amorphous InGaZnO4 with a low mass density of 4.75 g cm⁻³, O atom (neighbours Ga at 1.83 Å (which has 4 O), Zn at 2.00 Å (3 O), In at 2.09 Å (4 O); 2.55 Å from the defect) at interstitial H (charge 0; as H on metal; nearest metals In at 1.8 Å, Ga at 3.0 Å, Ga at 3.6 Å, Zn at 3.6 Å and Zn at 4.3 Å)
functional: r2SCAN meta-GGA
remark: a learned potential made the glass; the structure isn't a minimum in HSE06; this form is never the stable one in HSE06
isotropic component of the ¹⁷O hyperfine tensor: -32.0 MHz
smallest-magnitude principal component of the oxygen-17 hyperfine interaction: 2.0 MHz
principal ¹⁷O HFCC (middle in magnitude): 2.0 MHz
¹⁷O hyperfine principal value (largest in magnitude): -100 MHz